Computed values

- (11-20) PdVS2 surface in P-6m2, No. 187, film thickness 7.7 Å: hybrid DFT (HSE06) density of states within about 0.2 eV of the Fermi level 0.443 states/eV per atom
- (10-10) Ni2BaSi surface in R-3m, No. 166, film thickness 11.6 Å: hybrid DFT (HSE06) density of states within about 0.2 eV of the Fermi level 0.463 states/eV per atom
- AlMoTi2, (110) slab, ≈14-Å-thick layer: mBEEF density of states within about 0.2 eV of the Fermi level 0.903 states/eV per atom
- PtB (platinum monoboride) in I4/mmm, No. 139, (100) surface, film thickness 7.6 Å: TM density of states within about 0.2 eV of the Fermi level 0.462 states/eV per atom
- Fe3Sn in P63/mmc, (10-10) surface, 13.9 Å film: DFT (r2SCAN) density of states within about 0.2 eV of the Fermi level 0.545 states/eV per atom, spin polarisation near the Fermi level -28.97 %, largest spin moment on one atom 2.776 μB
- SnZr8, (110) slab, approx. thickness: 14 Å, orientation: {100} (parent cubic basis): HSEsol density of states within about 0.2 eV of the Fermi level 1.247 states/eV per atom
- Ca3Pt2In3 in P-62m, (10-10) surface, 12.7 Å film: DFT (r2SCAN) (remark: doubtful) density of states within about 0.2 eV of the Fermi level 0.508 states/eV per atom
- Pd2CuIn in P3m1, (11-20) surface, 4.4 Å film: HISS density of states within about 0.2 eV of the Fermi level 0.636 states/eV per atom
- (101) Pd4SrSi4 surface in I4/m, No. 87, film thickness 8.0 Å: optB86b-vdW density of states within about 0.2 eV of the Fermi level 0.385 states/eV per atom
- FeMnTa2 in P4/mmm, No. 123: DFT (PBEsol) density of states within about 0.2 eV of the Fermi level 0.657 states/eV per atom, mean Fermi velocity 3.692 10⁵ m/s, spin polarisation near the Fermi level 57.99 %, shear modulus (Hill average) 93.37 GPa, Young's modulus (Hill average) 249.2 GPa, elastic constant C11 420.8 GPa
- PdGdSb, (10-10) slab, ~8 Å thick, outermost Pd replaced by Pt: hybrid DFT (HSE06) density of states within about 0.2 eV of the Fermi level 0.263 states/eV per atom, spin polarisation near the Fermi level 37.19 %, largest spin moment on one atom 7.199 μB
- NbPd2, (110) film, about 9 Å thick, with Ta for the outermost Nb: DFT (PBEsol) density of states within about 0.2 eV of the Fermi level 0.772 states/eV per atom